Calculated properties

Y3Ag4Al4 [Immm]
functional: r2SCAN meta-GGA
shear modulus: 45.3 GPa
Young's modulus: 115 GPa
Poisson ratio: 0.27
density: 5.88 g/cm³
hydrostatic bulk modulus: 78.8 GPa
universal anisotropy index: 0.77

KAuPSe2S [C2/m]
functional: r²SCAN+rVV10 shifted to the HSE06 gap
calculated onset above band gap: 0.22 eV
onset of direct absorption at 10 per μm: 3.12 eV
direct absorption at 589 nm: 1.5 per μm
efficiency of an ideal solar cell 0.5 μm thick by direct absorption: 17.3 %

Pd3LaGe [Cmcm, orthorhombic]
functional: r2SCAN meta-GGA
interband ε2 (3 eV): 12
interband ε2 (5 eV): 6.7

Ca2Sc3S6 [C2/m]
functional: r2SCAN meta-GGA
interband ε2 (0.5 eV): 0.29
interband ε2 (0.75 eV): 0.07
interband ε2 (1 eV): 0.02
interband ε2 (1.25 eV): 0.08
interband ε2 (1.5 eV): 0.14
interband ε2 (2 eV): 0.23

EuRh3C [Pm-3m]
functional: r2SCAN meta-GGA
states at the Fermi level: 1.37 per eV per atom

cubic TlI
functional: HSE06 hybrid DFT
calculated band gap: 2.21 eV
experiment: TlI (Cmcm): band gap = 2.8 eV

KLa5S8 [I-4]
functional: r²SCAN shifted to the HSE06 gap
refractive index at 589 nm (across c): 2.71
refractive index at 589 nm (along c): 2.73

Pd6Cu2Ag [Fmmm]
functional: r2SCAN meta-GGA
calculated band gap: 0.00 eV

MoNCl3 [P-1]
functional: r²SCAN+rVV10
elastic constant (C24): -2.6 GPa
elastic constant (C25): -0.7 GPa
elastic constant (C26): -5.9 GPa
elastic constant (C34): -3.1 GPa
elastic constant (C35): -4.4 GPa
elastic constant (C36): 1.5 GPa

PdSeO3 [C2/m, monoclinic]
functional: r²SCAN+rVV10
elastic constant (C11): 33.8 GPa
elastic constant (C12): 40.3 GPa
elastic constant (C13): 26.8 GPa
elastic constant (C22): 128 GPa
elastic constant (C23): 22.3 GPa
elastic constant (C33): 45.4 GPa

Mn4Cu3DyO12 [Im-3, cubic]
functional: HSE06 hybrid DFT
remark: 4f levels left out
calculated band gap: 0.00 eV

CaYbBr4 [Cmmm]
functional: r²SCAN+rVV10
mean Bader charge (Ca): 1.57 e
mean Bader charge (Yb): 1.56 e
mean Bader charge (Br): -0.78 e

Ba2Ag3US6 [C2/m]
functional: HSE06 hybrid DFT
calculated band gap: 1.97 eV

NiLuC2 [Amm2, orthorhombic]
functional: r2SCAN meta-GGA
quadrupole coupling size (Ni): 2.67 MHz
highest NQR line (Ni): 1.46 MHz
field gradient Vzz (C): -2.58 ×10²¹ V/m²
field gradient's asymmetry (C): 0.24

Au3Sn2Sb2 [C2/m]
functional: r²SCAN+rVV10
electrons per atom (filled shells, Au 5d): 9.6
band centre from the Fermi level (filled shells, Au 5d): -5.27 eV
electrons per atom (filled shells, Sn 5s): 1.7
band centre from the Fermi level (filled shells, Sn 5s): -7.07 eV
electrons per atom (filled shells, Sn 5p): 2.5
band centre from the Fermi level (filled shells, Sn 5p): -3.55 eV

TiCrMnIr [F-43m]
functional: r2SCAN meta-GGA
states at Fermi level with spin-orbit coupling: 0.04 per eV per atom
cohesive energy with spin-orbit coupling: 4.95 eV/atom

C14H22Cl4N4 [P-1]
functional: r²SCAN+rVV10
electron mass (at 25° from [1−11]): 2.6 m_e
electron mass (at 15° from [11−1]): 4.9 m_e
electron mass (at 5° from [1−1−1]): 12 m_e

CdKCs3Cl6 [R-3c, rhombohedral]
functional: r²SCAN+rVV10
hole mass (in the ab plane): 9.8 m_e
hole mass (along c): 13 m_e

C6H2F4 [C2/c, monoclinic]
functional: r²SCAN+rVV10
formation energy: -0.65 eV per atom

SnTiScC [P6_3mc, hexagonal]
functional: r2SCAN meta-GGA
quadrupole coupling size (Ti): 9.59 MHz
highest NQR line (Ti): 2.06 MHz
field gradient Vzz (Sn): -33.1 ×10²¹ V/m²
field gradient's asymmetry (Sn): 0.00
field gradient Vzz (C): 0.29 ×10²¹ V/m²
field gradient's asymmetry (C): 0.00

Hf4Ni4Si7 [I4/mmm]
functional: r2SCAN meta-GGA
absorption of a small sphere in water (400 to 700 nm): 13 μm²/μm³
absorption of a small sphere in water (700 to 1350 nm): 5.4 μm²/μm³

Al6Sr4PoO12 [I-43m, cubic]
functional: r²SCAN+SOC
r2SCAN gap with the coupling: 2.32 eV

SbH3C2O4F6 [Cc]
functional: r²SCAN+rVV10
distance to the next valence band: 0.00 eV

Ir2MnTa [I4/mmm, tetragonal]
functional: r2SCAN meta-GGA
resistivity times mean free path along worst axis: 52.9 ×10⁻¹⁶ Ω m²

Pu2LiNa3O6 [C2/m, monoclinic]
functional: r²SCAN+U
nearest neighbours (Pu–O): 2.23 Å
nearest neighbours (Li–O): 2.37 Å
nearest neighbours (Na–O): 2.41 Å

Na2CrO4·4H2O [P2_1/c, monoclinic]
functional: r2SCAN meta-GGA
electrons per atom (filled shells, Cr 3d): 3.9
band centre from the valence band top (filled shells, Cr 3d): -3.10 eV
electrons per atom (filled shells, O 2p): 4.9
band centre from the valence band top (filled shells, O 2p): -2.12 eV
electrons per atom (filled shells, H 1s): 0.4
band centre from the valence band top (filled shells, H 1s): -6.05 eV

K2GdF6 [P-62m]
functional: r2SCAN meta-GGA
energy above hull: 57 meV/atom
cohesive energy: 4.50 eV/atom
density: 4.23 g/cm³

TiVAl6 [P4/mmm]
functional: r2SCAN meta-GGA
volume: 15.0 Å³ per atom

Al2Au8Sc [C2/m, monoclinic]
functional: r2SCAN meta-GGA
reflectance (450 nm): 61 %
reflectance (550 nm): 66 %
reflectance (633 nm): 66 %
reflectance (650 nm): 66 %

MoKCs2Cl6 [Fm-3m, cubic]
functional: r²SCAN+U+rVV10
energy above hull: 0.0 meV/atom
density: 3.28 g/cm³

Cu3PdSr3 [C2/m, monoclinic]
functional: r2SCAN meta-GGA
states at the Fermi level: 0.41 per eV per atom

C3H6IN3S2 [C2/c]
functional: r²SCAN+rVV10
distance to the next valence band: 0.02 eV